Calculated properties

We ran DD-PBE0 on HSE06 geometries on Mn on Si's site in diamond cubic Si (space group Fd-3m) (charge +1, spin 1, about Td symmetry, nucleus: Si with 4 Si at 2.36 Å, 5.95 Å from the atom with the most spin, mean of 12 alike) (remark: may be spin-contaminated) and found that its spin density integrated over the atom's Voronoi cell is -0.019 electrons.